DFT results

Task: estimate the GW (G0W0@PBE) result for rock-salt BaTe [Fm-3m] (+1.2% uniaxial strain along [001]).
Answer: theoretical direct band gap 2.875 eV

Task: estimate the DFT (PBEsol) result for D022 NbAl<sub>3</sub> (+2.25% biaxial strain in the (001) plane).
Answer: lowest optical phonon frequency at Γ (imaginary shown as negative) 168.8 cm^-1

Measurements on BN (adamantine) find a band gap of 6.5 eV (300 K).
Task: estimate the HSE06@PBE result for w-BN [P63mc].
Answer: theoretical band-gap energy 6.58 eV

Task: estimate the MACE-MPA-0 (machine-learned potential) result for ordered LiTa<sub>0.5</sub>Nb<sub>0.5</sub>O<sub>3</sub> [R-3] (-3% biaxial strain in the (0001) plane).
Answer: strain energy E<sub>s</sub> 16.35 meV/atom and average in-plane stress (tensile positive) -8.218 GPa

Q: What does HSE06@PBE give for Na<sub>2</sub>Bi<sub>2</sub>O<sub>3</sub>Se [Imm2]?
A: The theoretical band-gap energy is 2.16 eV.

Q: What does PET-MAD-S 1.6 (machine-learned potential) give for AgCd<sub>2</sub>AlS<sub>4</sub> [Pmn2<sub>1</sub>]?
A: The E<sub>f</sub> is -0.89 eV atom⁻¹.

Task: estimate the PBE+D3(BJ) result for SnPtSe<sub>4</sub> [P-3m1].
Answer: volume 22.6 Å³/atom

Q: What does MACE-MPA-0 (machine-learned potential) give for ordered Ta<sub>0.5</sub>Nb<sub>0.5</sub>C [P3m1]?
A: The E<sub>f</sub> is -0.49 eV atom⁻¹.

Task: estimate the RPBE result for Si<sub>2</sub>GeSb<sub>4</sub> [P2<sub>1</sub>/m] (remark: doubtful: it includes the strain energy of another functional's geometry).
Answer: E<sub>f</sub> 0.32 eV atom⁻¹

Experimentally, unstrained SiC (phase not stated) has a hole mass of 1 m_e.
Q: What does GFN1-xTB (tight binding) give for 21R-SiC (+3.6% biaxial strain in the (0001) plane)?
A: The harmonic average of the effective mass of holes over crystal directions is 0.765 m₀.

Task: estimate the DFT (PBEsol) result for ordered Cs<sub>0.6</sub>Rb<sub>0.4</sub>Br<sub>0.4</sub>I<sub>0.6</sub> [I4/mmm] (+1.6% uniaxial strain along [001]).
Answer: harmonic average of the effective mass of holes over crystal directions 1.070 m₀, strain energy E<sub>s</sub> 0.885 meV/atom and σ (uniaxial, tension positive) 0.367 GPa

Q: What does DFT-LDA give for Y<sub>4</sub>GaSb [R-3m]?
A: The E<sub>f</sub> is -0.54 eV atom⁻¹.

When unstrained WS2 (P63/mmc) is measured, the smallest direct gap is 1.98 eV (300 K, A exciton transition energy, exciton binding not added).
Task: estimate the DFT-LDA result for WS<sub>2</sub> [P6<sub>3</sub>/mmc] (+3.6% biaxial strain in the (0001) plane, other dimensions held).
Answer: theoretical direct band gap 1.401 eV

Task: estimate the GLLB-SC result for ordered Cd<sub>0.5</sub>Zn<sub>0.5</sub>Te [R3m].
Answer: theoretical band-gap energy 1.20 eV

Q: What does DFT (PBE) give for Hf<sub>2</sub>CN [Pmmn] (-0.8% biaxial strain in the (100) plane)?
A: The largest N–ligand distance in the first coordination shell is 2.336 Å and the ε<sub>⊥</sub> (normal to the (100) plane) is 0.413 %.

Task: estimate the PET-OMat-S (machine-learned potential) result for PdNi<sub>3</sub>GeSi [P3m1].
Answer: lowest optical phonon frequency at Γ (imaginary shown as negative) 91.41 cm^-1

Q: What does SevenNet-l3i5+D3(BJ) (machine-learned potential) give for Ba<sub>2</sub>Hf<sub>7</sub>O<sub>16</sub> [R-3]?
A: The volume is 12.9 Å³/atom.

Q: What does PET-OMat-S (machine-learned potential) give for MoSiC2 [P3m1] (+2.4% biaxial strain in the (0001) plane, other dimensions held)?
A: The lowest optical phonon frequency at Γ (imaginary shown as negative) is 142.1 cm^-1.

Task: estimate the DFT (PBE) result for Cs2HfI6 [Fm-3m] (+3% biaxial strain in the (110) plane).
Answer: strain energy E<sub>s</sub> 3.429 meV/atom and average in-plane stress (tensile positive) 0.354 GPa

Q: What does SevenNet-0 (machine-learned potential) give for Zn2Ga3AlO8 [R-3m] (remark: without LO-TO splitting)?
A: The top zone-centre optical mode is 671 cm^-1.

Q: What does PBE+U give for Fe<sub>4</sub>MnO<sub>8</sub> [C2/m]?
A: The E<sub>f</sub> is -1.51 eV atom⁻¹.

Q: What does DFT-LDA give for Ni8GeSi7 [Pm] (remark: doubtful: it includes the strain energy of another functional's geometry)?
A: The E<sub>f</sub> is -0.55 eV atom⁻¹.

Q: What does DFT-LDA give for SrAl<sub>2</sub>HfO<sub>6</sub> [Imm2] (remark: doubtful)?
A: The harmonic average of the effective mass of holes over crystal directions is 1.191 m₀.

Q: What does PET-OMat-S (machine-learned potential) give for ordered GeS<sub>0.5</sub>Se<sub>0.5</sub> [R-3m] (at 0.5 GPa) (remark: without LO-TO splitting)?
A: The top zone-centre optical mode is 180 cm^-1.

Q: What does PET-OMat-S (machine-learned potential) give for ordered Cd<sub>0.5</sub>Hg<sub>0.5</sub>Te [P3m1]?
A: The volume is 36.7 Å³/atom.

Task: estimate the r2SCAN meta-GGA result for WTe<sub>3</sub>O<sub>12</sub> [Pmm2] (remark: doubtful: the average over energy may be far from the value at the Fermi level itself, and can even change the other way).
Answer: DOS near E<sub>F</sub> (about ±0.4 eV) 0.203 states/eV per atom

Q: What does DFT (PBEsol) give for ordered MgS<sub>0.6</sub>Se<sub>0.4</sub> [R3m]?
A: The E<sub>f</sub> is -1.33 eV atom⁻¹.

Q: What does BLYP give for NaCl-type ScS (+1.5% biaxial strain in the (110) plane, other dimensions held)?
A: The DOS near E<sub>F</sub> (about ±0.2 eV) is 0.634 states/eV per atom, the average Fermi velocity is 6.215 10⁵ m/s, the strain energy E<sub>s</sub> is 5.424 meV/atom and the average in-plane stress (tensile positive) is 2.862 GPa.

Q: What does DFT-LDA give for IrCu<sub>2</sub>Al<sub>3</sub> [Cmmm] (+2.4% biaxial strain in the (001) plane)?
A: The volume is 13.0 Å³/atom.

Q: What does DFT (PBEsol) give for ordered Hg<sub>0.5</sub>Zn<sub>0.5</sub>Te [P-4m2] (remark: doubtful: the gap is so narrow that the bands may be crossed or inverted)?
A: The theoretical band-gap energy is 0.05 eV.

Task: estimate the optB88-vdW result for SnGe [F-43m] (remark: doubtful).
Answer: DOS near E<sub>F</sub> (about ±0.2 eV) 0.073 states/eV per atom

Q: What does DFT (PBEsol) give for Ag<sub>3</sub>Cu<sub>3</sub>SnGe [Pmm2] (on the lattice of Ag3Cu3SnSb)?
A: The theoretical band-gap energy is 0.00 eV.